Simulation summary

Q: What does r2SCAN with a full core hole give for an O atom (neighbours Ga at 1.85 Å (which has 4 O), Zn at 2.04 Å (3 O), Zn at 2.05 Å (5 O), In at 2.14 Å (5 O)) in low-density non-crystalline InGaZnO4 (mass density 5.53 g/cm³) (defect-free, melt-quenched sample 3, broadened by 1 eV, energy scale aligned to the experimental peak of ZnO) (remark: such values missed their lab check; a learned potential made the glass)?
A: The O K-edge absorption onset at a cross section of 0.25 Mb is 532.64 eV, the absorption-weighted mean photon energy ⟨E⟩ at the O K edge from 528 to 548 eV is 538.65 eV, the O K-edge XAS peak position (1st of 2 peaks) is 535.1 eV and the absorption peak position E_peak at the O K edge (peak 2 of 2) is 539.1 eV.